DFT results

* ruthenium aluminide (space group Pm-3m, #221), substrate-free layer, 0.42 nm thick, parallel to the (110) plane, 2 monolayers: RPBE on rescaled r²SCAN geometries (remark: not checked against measurements) energy ΔE above the bulk crystalline phase (T = 0 K) 0.855 eV per atom, effective surface energy γ_eff at 0 K (excess energy per nominal area) 2.12 J m⁻²
* cobalt monosilicide (space group P213, #198), substrate-free layer, 0.76 nm thick, parallel to the (111) plane, 12 atomic layers thick, inequivalent surfaces, Co termination on top, cleaved 0.71 Å above the next Si plane: r2SCAN (remark: not checked against measurements; magnetic here, unlike the bulk, perhaps spuriously) energy ΔE above the bulk crystalline phase (T = 0 K) 0.405 eV per atom, effective surface energy γ_eff at 0 K (excess energy per nominal area) 2.34 J m⁻²